Task: estimate the r²SCAN+rVV10 on rescaled rev-vdW-DF2 geometries result for the NiSi(111) slab with one Cl atom substituted at the Ni site 4.0 Å below its Ni/Si-terminated surface (chlorine atom shifts off its nominal site on relaxing, crystal axes b < a < c) (remark: the same calculation in rev-vdW-DF2 missed its lab check on pure metals; metastable, as a structure with a displaced host atom lies over 1 eV lower).
Answer: substitution energy (Cl taken from gaseous HCl minus ½ H2, Ni returned to ferromagnetic solid Ni) 5.28 eV

Task: estimate the r2SCAN result for a Hf dopant on a Si site in beta-Si3N4 (space group P63/m, #176) (minimum-energy configuration at every charge state) (remark: the supercell may bias an open shell's anisotropy; not checked against measurements).
Answer: slope of the formation energy with tensile biaxial strain in the (001) plane (charge -1, Fermi level at the valence band top) -273 meV/%, slope of the formation energy with tensile strain under uniaxial stress along [100] (charge -1, Fermi level at the valence band top, minimum over orientations) -166 meV/% and slope of the formation energy with tensile strain under uniaxial stress along [100] (charge -1, Fermi level at the valence band top, maximum over orientations) -27 meV/%

Q: What does rev-vdW-DF2 give for Ta(NH2)(HI)I3 adsorbed on N-terminated ε-TaN(10-11) (remark: some starts fell apart, so it may be short-lived)?
A: The net Bader charge on the adsorbate is -0.45 e, the work function change on adsorption (one adsorbate per 1.12 nm²) is -0.46 eV and the highest harmonic wavenumber of the adsorbate is 3390 cm-1.

Q: What does r²SCAN+rVV10 give for the reaction Ru(EtCp)(dmpd) → C14H19Ru* + H* (by C-H scission; Ru(EtCp)(dmpd) = (2,4-dimethylpentadienyl)(ethylcyclopentadienyl)ruthenium) at a full inhibitor layer of acetylacetone (enol) (bound by Hacac → C5H7O2* + ½ H2; 2.5 per nm²) on bare ruthenium(0001) (supercell area of 1.57 nm²) (remark: not checked against measurements; the inhibitors move aside, over an unknown barrier)?
A: The transition-state energy (relative to the separated reactants) is 0.75 eV, the activation barrier (from the adsorbed state) is 1.73 eV, the shift of the transition-state energy by the inhibitor (inhibited less uninhibited surface, each at its best site) is 2.40 eV and the reaction energy (from the separated reactants to the adsorbed products) is 0.33 eV.

Q: What does scalar-relativistic LDA give for the Zr + Pb system (two neutral atoms in free space) (lowest-energy state found, with respect to the isolated atoms) (remark: not checked against measurements)?
A: The interaction energy (0.35 Å apart) is 10973.7 eV, the interaction energy (0.4 Å apart) is 7556.2 eV, the interaction energy (0.45 Å apart) is 5287.5 eV, the interaction energy (0.5 Å apart) is 3782.8 eV, the interaction energy (0.6 Å apart) is 2084.4 eV and the interaction energy (0.7 Å apart) is 1223.2 eV.

Q: What does LAK on r²SCAN geometries give for an O atom (bonded to 3 In and 1 Ga at 1.84 to 2.27 Å) in amorphous indium gallium zinc oxide with an atomic ratio of In:Ga:Zn = 2:2:1 (defect-free, melt-quenched sample 8) (remark: such values missed their lab check; a learned potential made the glass)?
A: The quadrupole coupling C_Q of ¹⁷O is -2.53 MHz.

Q: What does vdW-DF2 give for Ge2H6 on unpassivated, bare Cu(111) (coverage 1.14 per nm², reacted: split into Ge2H5 (on Cu) and H (on Cu), 1 Ge-H bond opened) (remark: the same calculation in r2SCAN+rVV10 missed its lab check; other products may be lower)?
A: The reactive adsorption energy from the gas (negative if exothermic) is -0.33 eV.

Q: What does PBEsol on r²SCAN geometries give for a Ni dopant on a Hf site in HfN (space group Fm-3m, #225) (remark: not checked against measurements)?
A: The solution energy (against bulk Ni and bulk Hf) is 3.37 eV.

Task: estimate the r²SCAN+rVV10 result for an O atom (in CO2; bonded to C, and to Si of the surface) of reacted CO2 (inserted into a surface Si-Si bond) on Si(100)-(2×1), with one H on each dimer atom (coverage 0.85 per nm²) (remark: other products may be lower).
Answer: bond length O-C 1.36 Å, bond length O-Si (to the surface) 1.67 Å and height above the adsorbate-free surface's top heavy atom 1.3 Å

Task: estimate the r²SCAN on r²SCAN+rVV10 geometries result for a surface Si atom (bonded to 2 O and C, and to O of the adsorbate; 1.8 Å below the adsorbate-free surface's top heavy atom) beside reacted benzaldehyde (turned into C8H9O (with CH3 from the slab, on Si)) on a-SiO2 (4.1 Si-CH3/nm²) (surface concentration Γ = 0.69 nm⁻²) (remark: one small patch, and a learned potential made the glass; other products may be lower).
Answer: Bader charge of Si (ground state) 3.12 e and Bader charge of Si (with the core hole, counting its charge) 3.03 e

Q: What does ωB97M-V//ωB97X-D3(BJ) give for the gas-phase dissociation GeFCl3⁺ → GeCl3 + F⁺ (remark: not checked against measurements)?
A: The dissociation energy at 0 K is 10.83 eV.

Q: What does r²SCAN+rVV10 give for non-polar orthorhombic (Pbcn) HfO2 with Al on 12.5% of the cation sites and compensating vacancies on 3.12% of the O sites, with the dopants clustered on neighbouring sites (variable-cell relaxation to zero stress, Hf28Al4O62 supercell) (remark: not checked against measurements)?
A: The shortest edge of the pseudocubic cell is 4.880 Å, the middle edge of the pseudocubic cell is 5.135 Å and the longest edge of the pseudocubic cell is 5.608 Å.

Task: estimate the a collision-limit estimate on CCSD(T)//PBE0-D3(BJ) result for the gas-phase reaction SiCl3(NMe2) → SiCl3 + NMe2 (remark: not checked against measurements).
Answer: log10 of an upper bound on the high-pressure rate constant in s⁻¹ (200 °C) -25.9, log10 of an upper bound on the high-pressure rate constant in s⁻¹ (300 °C) -18.0 and log10 of an upper bound on the high-pressure rate constant in s⁻¹ (400 °C) -12.4

Q: What does r²SCAN on r²SCAN+rVV10 geometries give for a free-standing (001) film of 6 cation layers cut from θ (C2/m) Al2O3 (indexed on a 11.8 × 2.9 × 5.6 Å cell, at +2% biaxial strain, bare) (remark: not checked against measurements)?
A: The surface energy (mean of both faces, relative to the equally strained crystal) is 1.84 J/m², the energy relative to the bulk α (corundum, R-3c) phase without strain is 416.0 meV per cation, the energy of the equally strained crystal that it was cut from relative to the bulk α (corundum, R-3c) phase without strain is 74.9 meV per cation and the magnitude of the difference between its faces' vacuum levels is 0.00 eV.

Q: What does PBE0-D3(BJ)/SMD//B3LYP-D4 with 12 explicit outer waters give for the conversion of [Hf(OH)2(H2O)6]²⁺ to [Hf(C2H6O7P2)(H2O)6]²⁺ in water with uptake of one C2H8O7P2 and loss of 2 H2O (ligand, in any protonation state: 1-hydroxyethane-1,1-diphosphonate) (remark: not checked against measurements, and ωB97M-V/SMD's mean absolute error on binding constants is 1.8 log units)?
A: The log10 of the equilibrium constant at 25 °C is 12.5.

Q: What does ωB97M-V/SMD//B3LYP-D4 with 12 explicit outer waters give for [Cu(H2O)4]⁺(aq) + C2H2N3⁻(aq) ⇌ [Cu(C2H2N3)(H2O)2](aq) + 2 H2O (ligand, in any protonation state: 1,2,3-triazole) (remark: this method missed its lab check; the method's mean absolute error on like measurements is 1.8 log units)?
A: The log10 of the binding constant at 25 °C is 9.0 and the standard Gibbs energy of reaction at 25 °C is -51.2 kJ/mol.

Task: estimate the r²SCAN molecular dynamics result for one impact of a neutral 5 eV F atom on pristine monoclinic HfO2(-111) (incident along the normal, aimed at a point 0.1 Å from the highest Hf atom, on a line that passes 1.69 Å from O at the top and 0.10 Å from Hf 0.9 Å below the top, slab at 0 K) (remark: one trajectory, not a mean).
Answer: greatest depth of the F (below the host's highest atom, negative above it) -0.59 Å, closest approach of the projectile to any Hf atom 1.49 Å and closest approach of the projectile to any O atom 1.85 Å

Task: estimate the r2SCAN result for (Si, Sn)-codoped t-HfO2 (P42/nmc) with dopants on 3.12% and 3.12% of cation sites, respectively (fully relaxed, single Hf30SiSnO64 SQS) (remark: not checked against measurements; the tetragonal cell is distorted, and is tetragonal only on average).
Answer: shortest edge of the pseudocubic cell 5.055 Å, middle edge of the pseudocubic cell 5.069 Å and longest edge of the pseudocubic cell 5.215 Å

Q: What does r2SCAN give for an O atom (bonded to 2 In and 1 Ga; 3.74 Å from the defect) at interstitial H (charge -1; as a hydroxyl; nearest metals In at 2.4 Å, In at 2.5 Å, Zn at 2.6 Å, Zn at 2.8 Å and Ga at 3.1 Å) in low-density non-crystalline InGaZnO4 (mass density 5.24 g/cm³) (remark: such values missed their lab check; a learned potential made the glass; metals trap two of the electrons, and in HSE06 such forms are almost never as stable as charge +1; includes a lasting rearrangement of the glass)?
A: The quadrupole coupling C_Q of ¹⁷O is 5.89 MHz and the field-gradient asymmetry η is 0.32.

Q: What does LAK on r²SCAN geometries give for a Zn atom (bonded to 4 O; 2.87 Å from the defect) at an O vacancy holding one H (charge +1; as H on metal; the missing O was bonded to 1 In, 1 Ga and 2 Zn; nearest metals Zn at 1.6 Å, In at 2.0 Å, Ga at 2.5 Å, Zn at 3.1 Å and Zn at 3.3 Å) in amorphous indium gallium zinc oxide with an atomic ratio of In:Ga:Zn = 1:1:2 (remark: such values missed their lab check; a learned potential made the glass; includes a lasting rearrangement of the glass)?
A: The quadrupole coupling C_Q of ⁶⁷Zn is -34.8 MHz.

Q: What does r²SCAN+rVV10 give for the etch step *NbO + *Cl → NbOCl(g) (the Nb is an adatom, and takes Cl from the terrace) on Nb(110) with 4.9×10¹⁴ Cl/cm² on its terrace (cell area 1.23 nm²) (remark: the saddle may be that of another motion)?
A: The zero-point correction to the activation barrier is -0.01 eV.

Task: estimate the CCSD(T)//ωB97X-D3(BJ) result for the reaction CoCl(OH)(g) → CoCl(g) + OH(g) (remark: not checked against measurements; spin-contaminated).
Answer: bond dissociation energy at 0 K 4.41 eV

Task: estimate the harmonic transition-state theory on optB88-vdW//rev-vdW-DF2 result for the elementary step NH3(ads) + I(ads) → NH2(ads) + HI(ads) on the Si-terminated (10-12) surface of TaSi2 (remark: the same calculation in rev-vdW-DF2 missed its lab check on barriers).
Answer: log10 of the backward rate constant in s⁻¹ (300 °C, per site at unit coverages) 6.9

Task: estimate the CCSD(T)//ωB97X-D3(BJ) result for gaseous Zr(OMe)3 (name: trimethoxozirconium) (remark: not checked against measurements).
Answer: vertical ionization energy 6.09 eV, adiabatic ionization energy 5.89 eV, vertical electron affinity 0.35 eV, adiabatic electron affinity 0.40 eV and anion vertical detachment energy 0.41 eV